Computed values

Crystal; Symmetry; Theory; Hyperbolic spectral bandwidth Δ(ħω) [eV]; Average interband ε₂ between 800 and 2500 nm
Y4Mg3Rh2; P2/m; r2SCAN; 0.00; 37
Ga3Al; No. 65; r2SCAN; 0.00; 98
Rb2Pb2PaS6; C2/m; r2SCAN+rVV10; 0.52; 1.5
NbNi6Te2; I4mm; r2SCAN; 0.00; 42